With r2SCAN meta-GGA, we obtain for Ni₄GeSi₃ (space group No. 11) (temperature: 600 K) a cubic forces at classical thermal displacements percent of harmonic of 25, a four phonon percent of heat carrying phonons scattering of 6 and a tunnelling percent of conductivity of 10.

Calculations on AgGa3As2Se2 (space group P-4m2) with r²SCAN with spin–orbit coupling (remark: The undoped crystal's own electrons and holes change the coefficient by 10 μV/K or more up to 10¹⁸ per cm³ at 600 K and up to 10¹⁹ at 900 K, and the second set's often at heavier doping and lower temperature too. Those values, of which some even have their sign reversed, hang on the gap, and on giving electrons and holes the same relaxation time. r2SCAN usually makes a gap too narrow. HSE06 gives these bands a gap of 0.87 eV) yield a undoped Seebeck coefficient with scattering by density of states (300 K) of -645 μV/K, a undoped Seebeck coefficient with scattering by density of states (600 K) of -299 μV/K and a undoped Seebeck coefficient with scattering by density of states (900 K) of -186 μV/K.

Calculations on Y₆Mg₅In (space group No. 65) with r2SCAN meta-GGA yield a resistivity at 300 K (a) of 40 μΩ cm, a resistivity at 300 K (b) of 51 μΩ cm and a resistivity at 300 K (c) of 56 μΩ cm.

With r2SCAN meta-GGA, we obtain for phenakite-type Li₂SeO₄ a vibrational free energy (50 K) of 79 meV/atom, a vibrational free energy (100 K) of 77 meV/atom, a vibrational free energy (200 K) of 69 meV/atom, a vibrational free energy (298 K) of 54 meV/atom, a vibrational free energy (600 K) of -25 meV/atom and a vibrational free energy (1000 K) of -183 meV/atom.

Calculations on RbDyO₂ (space group No. 166) (temperature: 600 K) with r2SCAN meta-GGA yield a lattice thermal conductivity (a) of 4.3 W/(m K), a lattice thermal conductivity (b) of 4.3 W/(m K) and a lattice thermal conductivity (c) of 2.0 W/(m K).

Calculations on Ag₂HgGeSe₂S₂ (space group No. 42) with r²SCAN with spin–orbit coupling (remark: The undoped crystal's own electrons and holes change the coefficient by 10 μV/K or more up to 10¹⁸ per cm³ at 300 K, up to 10¹⁹ at 600 K and up to 10²⁰ at 900 K, and the second set's often at heavier doping and lower temperature too. Those values, of which some even have their sign reversed, hang on the gap, and on giving electrons and holes the same relaxation time. r2SCAN usually makes a gap too narrow. HSE06 gives these bands a gap of 0.82 eV) yield a undoped Seebeck coefficient (300 K) of -270 μV/K, a undoped Seebeck coefficient (600 K) of -129 μV/K and a undoped Seebeck coefficient (900 K) of -94 μV/K.

With r2SCAN meta-GGA, we obtain for Sc₂Zr₂O₇ (space group No. 12) an electron Frohlich coupling of 3.79, an electron polaron binding of 203 meV, an electron polaron mass of 2.1 m_e and a mean longitudinal polar phonon of 51 meV.

Calculations on La₂Ta₃O₈S₂ (space group No. 58) (temperature: 600 K) with r2SCAN meta-GGA yield a frequency below which heat is carried (50%) of 47 cm-1 and a frequency below which heat is carried (90%) of 241 cm-1.

With HSE06 with spin–orbit coupling, we obtain for electron transport in pyrochlore La₂Sn₂O₇ a Seebeck coefficient at 600 K (doping 1e+18 per cm³) of -447 μV/K, a Seebeck coefficient at 600 K (doping 1e+19 per cm³) of -254 μV/K and a Seebeck coefficient at 600 K (doping 1e+20 per cm³) of -93 μV/K.

With r²SCAN+rVV10, we obtain for WO₂F₂ (space group No. 63) (temperature: 300 K) a median speed (heat carriers along the worst direction) of 1.1 km/s and a median lifetime (heat carriers along the worst direction) of 6.5 ps.

Calculations on CsCdPO₄ (space group No. 4) with r2SCAN meta-GGA yield an energy above hull of 0.0 meV/atom, a cohesive energy of 4.56 eV/atom and a density of 4.57 g/cm³.

With r2SCAN meta-GGA, we obtain for Zn₃SeS₂ (space group No. 9) (temperature: 600 K) a frequency below which heat is carried (50%) of 43 cm-1 and a frequency below which heat is carried (90%) of 81 cm-1.

Calculations on L12 Ni₃Ge (space group No. 221) (temperature: 600 K) with r2SCAN meta-GGA yield a median free path (heat carriers) of 4.3 nm, a median speed (heat carriers) of 2.5 km/s and a median lifetime (heat carriers) of 1.6 ps.

Calculations on BiCuOS (space group No. 129) with r²SCAN with spin–orbit coupling (remark: The undoped crystal's own electrons and holes change the coefficient by 10 μV/K or more up to 10¹⁹ per cm³ at 600 K and up to 10²⁰ at 900 K, and the second set's often at heavier doping and lower temperature too. Those values, of which some even have their sign reversed, hang on the gap, and on giving electrons and holes the same relaxation time. r2SCAN usually makes a gap too narrow. HSE06 gives these bands a gap of 0.97 eV) yield a undoped carriers of each sign (300 K) of 1.9e+16 per cm³, a undoped carriers of each sign (600 K) of 2.5e+18 per cm³ and a undoped carriers of each sign (900 K) of 1.7e+19 per cm³.

With r²SCAN+rVV10, we obtain for PtGeO₄ (space group No. 12) (temperature: 300 K) a median speed (heat carriers along the worst direction) of 1.3 km/s and a median lifetime (heat carriers along the worst direction) of 63 ps.

Calculations on BaSeF6 (space group R-3m) with r2SCAN meta-GGA (remark: has imaginary modes; without LO-TO splitting) yield a highest zone-center phonon of 566 cm⁻¹.